SiMe4 adsorbed on bare bixbyite In2O3(111) (coverage 0.56 per nm², reacted: split into SiC3H9 (on O) and CH3 (on O), 1 Si-C bond opened) was studied in r²SCAN+rVV10 (remark: not checked against measurements; electrons probably enter the slab's conduction band, so it's sensitive to the cell and method; other products may be lower), where its energy change on reactive adsorption of the gas-phase molecule (negative if exothermic) equals -0.47 eV. An In atom (neighbours O at 2.09, 2.11, 2.13, 2.18 and 2.23 Å; nearest metal Zn at 2.97 Å; 2.16 Å from the defect) at an O vacancy with one H 2.5 Å away (charge 0; as H on metal; the missing O was bonded to 3 In; the metals nearest to the vacant site are In at 2.1 Å, In at 2.1 Å, In at 2.2 Å, Zn at 2.9 Å and Ga at 3.5 Å) in a-InGaZnO4 cooled at a rate of 3 × 10¹² K/s was studied in LAK on r²SCAN geometries (remark: not checked against measurements; a learned potential made the glass; it may ionize in a larger cell; the isotropic part lacks core polarization; this form is never the stable one in HSE06), where its isotropic hyperfine interaction with the indium-115 nucleus equals 840 MHz, its smallest-magnitude principal value of the ¹¹⁵In hyperfine tensor equals 804 MHz, its principal hyperfine parameter Aii of ¹¹⁵In (second largest in magnitude) equals 805 MHz and its ¹¹⁵In hyperfine coupling tensor principal component (largest in magnitude) equals 910 MHz. A defect pair of a Sb atom occupying a Si lattice site and a B atom occupying a Ge lattice site (Sb_Si–B_Ge) in zinc-blende SiGe (F-43m) (an ordered alloy, charge 0, C3v symmetry, local vibrational mode: the 2nd highest of 3) was studied in HSE06 at r²SCAN's lattice, where its harmonic mode frequency ω (64-site supercell, Brillouin zone sampled at one point) equals 520 cm^-1. tungsten substituting for cobalt at the Σ3 (112)[1-10] symmetric tilt grain boundary in fluorite CoSi2 (one solute atom per 1.04 nm²) was studied in DFT-PBEsol (remark: not checked against measurements; the fracture surfaces are metastable; a lower, rearranged form isn't counted), where its Rice-Wang change in cleavage work per impurity atom (negative when embrittling), impurity left in place on cleavage equals 0.04 eV. the aqueous conversion of [Mg(H3SiO4)(OH)(H2O)4] (octahedral, singlet, ligand bound by 1 O, protonated at O ×3) to [Mg(H3SiO4)(OH)(H2O)3] (trigonal bipyramidal, singlet, ligand bound by 1 O, protonated at O ×3) (balanced by liquid water; ligand, in any protonation state: silicate) was studied in PBE0-D3(BJ)/SMD//B3LYP-D4 with no outer waters (remark: not checked against measurements), where its change in standard Gibbs free energy at 25 °C equals 0.9 kJ/mol. The band of the Si-O stretch of O bonded to Si and Zr (one mode per cell) at the reacting site before the step Zr-O-H* + HfCl4 → Zr-O-HfCl3* + HCl (earlier: ZrCl4 binds at O-H and loses Cl as HCl, then H2O replaces the grafted group's Cl with OH, releasing HCl (three times)) on (101) surface of α-cristobalite SiO2 with 4.9 Q³ silanols/nm² (1.6 nm² cell) was studied in DFT-PBEsol (remark: not checked against measurements; rough, from few k-points), where its absolute IR intensity A per cell (E ∥ surface, both directions summed) equals 80 km/mol. Within ωB97M-V//r²SCAN+rVV10, the reaction Zr(acac)3* + F* + Sn(acac)2(g) → Zr(acac)4* + SnF(acac)(g) at a top Zr atom (originally bonded to 6 F) on amorphous-phase ZrF4 (1.39 nm² cell) (remark: not checked against measurements; a state may be metastable; crowded by its periodic images; one site of one small amorphous model) is found to have an energy change on ligand uptake of 0.75 eV. Within r²SCAN+rVV10//rev-vdW-DF2, SiH3SiH2SiH2 on Si-terminated tetragonal WSi2(112) with 4.8 CH3 nm⁻² preadsorbed (1.24 nm² cell) (remark: the same calculation in rev-vdW-DF2 missed its lab check on clean surfaces) is found to have a ΔE_form (ref. SiH4(g) and H2(g)) of 0.14 eV and a change in adsorbate binding energy from the clean surface (positive = weakened, negative = strengthened) of 1.24 eV.